Calculated properties

With G0W0@ωB97X-D3(BJ)//ωB97X-D3(BJ), we obtain for gaseous Mo(CO)4(PF3) (name: tetracarbonyl(trifluorophosphine)molybdenum) (remark: not checked against measurements) a binding energy of occupied level 19 (counted from the highest, with levels of like energy grouped) of 34.9 eV, a binding energy of occupied level 20 (counted from the highest, with levels of like energy grouped) of 38.3 eV and a binding energy of occupied level 21 (counted from the highest, with levels of like energy grouped) of 39.8 eV.
Calculations on gaseous CoCl2(NH3) (name: amminedichlorocobalt) with G0W0@ωB97X-D3(BJ)//ωB97X-D3(BJ) (remark: not checked against measurements) yield a binding energy of occupied level 19 (counted from the highest, with levels of like energy grouped) of 18.9 eV, a binding energy of occupied level 20 (counted from the highest, with levels of like energy grouped) of 23.8 eV and a binding energy of occupied level 21 (counted from the highest, with levels of like energy grouped) of 30.1 eV.
Calculations on gaseous TaCl4(NMe2) (name: tetrachloro(dimethylamido)tantalum) with G0W0@ωB97X-D3(BJ)//ωB97X-D3(BJ) (remark: not checked against measurements) yield a binding energy of occupied level 19 (counted from the highest, with levels of like energy grouped) of 28.7 eV.
Calculations on gaseous MoCpMe2 (name: (cyclopentadienyl)dimethylmolybdenum) with G0W0@ωB97X-D3(BJ)//ωB97X-D3(BJ) (remark: not checked against measurements; a ground state's spin is unsure) yield a binding energy of occupied level 19 (counted from the highest, with levels of like energy grouped) of 20.6 eV, a binding energy of occupied level 20 (counted from the highest, with levels of like energy grouped) of 23.1 eV and a binding energy of occupied level 21 (counted from the highest, with levels of like energy grouped) of 27.5 eV.
With G0W0@ωB97X-D3(BJ)//ωB97X-D3(BJ), we obtain for gaseous c-C4F7 (name: heptafluorocyclobutyl radical) (remark: not checked against measurements) a binding energy of occupied level 19 (counted from the highest, with levels of like energy grouped) of 29.0 eV, a binding energy of occupied level 20 (counted from the highest, with levels of like energy grouped) of 38.6 eV, a binding energy of occupied level 21 (counted from the highest, with levels of like energy grouped) of 40.3 eV and a binding energy of occupied level 22 (counted from the highest, with levels of like energy grouped) of 40.9 eV.
Calculations on gaseous Mo(tBu)Cl5 (name: (tert-butyl)pentachloromolybdenum) with G0W0@ωB97X-D3(BJ)//ωB97X-D3(BJ) (remark: not checked against measurements) yield a binding energy of occupied level 19 (counted from the highest, with levels of like energy grouped) of 16.5 eV, a binding energy of occupied level 20 (counted from the highest, with levels of like energy grouped) of 18.8 eV, a binding energy of occupied level 21 (counted from the highest, with levels of like energy grouped) of 23.1 eV, a binding energy of occupied level 22 (counted from the highest, with levels of like energy grouped) of 24.0 eV, a binding energy of occupied level 23 (counted from the highest, with levels of like energy grouped) of 24.8 eV and a binding energy of occupied level 24 (counted from the highest, with levels of like energy grouped) of 25.4 eV.